DFT results

* polar Pca2₁ ZrO₂ containing Sc on 12.5% of cation sites together with compensating O-site vacancies on 3.12% of O sites, zero pressure, one Zr₂₈Sc₄O₆₂ SQS: r²SCAN+rVV10 (remark: the polar phase is strongly distorted) mean Born effective charge of Sc 3.96 e, mean Born effective charge of Zr 5.32 e, mean Born effective charge of O -2.66 e
* Pt(111) (clean surface), ordered monolayer of the thiol C11H24S (R-SH → RS* + ½ H2, R = undecyl), molecules packed at 5 per nm², 1 to a cell: rev-vdW-DF2 number of gauche bonds in the tails 0 per cell, mean number of bonds to the surface 3 per molecule, mean bond length from the molecule's S to the surface's Pt 2.51 Å
* Nb2GaC MAX phase [P63/mmc], r2SCAN structure: r²SCAN with spin–orbit coupling + Boltzmann transport with a constant mean free path (remark: the same calculation in r2SCAN missed its lab check; a component's sign depends on the scattering that is assumed; so anisotropic that a polycrystal's value can lie far from the mean) ordinary weak-field Hall coefficient at 295 K (negative if electron-like) (field along a) -0.959 ×10⁻¹⁰ m³/C, ordinary weak-field Hall coefficient at 295 K (negative if electron-like) (field along c) 1.25 ×10⁻¹⁰ m³/C, ordinary weak-field Hall coefficient at 295 K (negative if electron-like) (averaged over directions) -0.221 ×10⁻¹⁰ m³/C
* gas-phase dissociative ionization e⁻ + ZnMePh → ZnPh⁺ + CH3 + 2 e⁻: PBE0-D3(BJ)//ωB97X-D3(BJ) (remark: not checked against measurements) thermochemical threshold energy at 0 K 10.15 eV
* gas-phase ion-pair process e⁻ + GaH₂(OH) → GaH₂⁺ + OH⁻ + e⁻: PBE0-D3(BJ)//ωB97X-D3(BJ) (remark: not checked against measurements) thermochemical threshold energy at 0 K 9.90 eV
* interstitial F in amorphous In-Ga oxide (In:Ga = 1:5), at a site where it rests at charge -1 as a fluoride ion, with F bonded to Ga at 2.00 Å, In at 2.22 Å, Fermi level at the conduction band minimum, against ½F2: HSE06 (relaxed in HSE06) (remark: a learned potential made the glass; not checked against measurements; one site in one model) formation energy (charge -1) -3.20 eV
* wurtzite GaN [P63mc], vacancy of Ga, net spin 2 μB at charge -1 and 1 μB at charge -2: HISS + one-dimensional multiphonon theory with HSE06 coupling (remark: from an extrapolated curve; other routes probably dominate; such values missed their lab check badly, and real capture can be far faster) direct multiphonon capture cross-section at 300 K (hole capture at charge -2) 2.3e-21 cm²
* a-InGaZnO₄ at a low density of 4.75 g/cm³, O atom (bonded to 1 In and 2 Ga; 2.95 Å from the defect) at an O vacancy holding two H (charge 0; as two H on metals; the missing O was bonded to 1 In and 3 Zn; nearest metals Zn at 1.9 Å, In at 2.0 Å, Zn at 2.1 Å, Zn at 2.9 Å and Zn at 3.1 Å): DFT-r2SCAN (remark: not checked against measurements; a learned potential made the glass; with the core hole its sign may differ) initial-state O 1s binding-energy shift (relative to its element's mean in the defect-free film) 0.28 eV, initial-state O 1s binding-energy shift (relative to the same atom without the defect) -0.06 eV